First-principles data

1. amorphous indium gallium zinc oxide (In:Ga:Zn = 10:1:1 in atomic ratio) with interstitial oxygen, peroxide configuration when the defect charge is 0, one O coordinated by Zn (2.10 Å) and In (2.28 Å), the other by three In (2.18, 2.19, 2.37 Å): HSE06 (relaxed in HSE06) (remark: a learned potential made the glass; not checked against measurements, and a related check on crystals missed; one site in one model; includes a lasting rearrangement of the glass) effective U of the defect -0.87 eV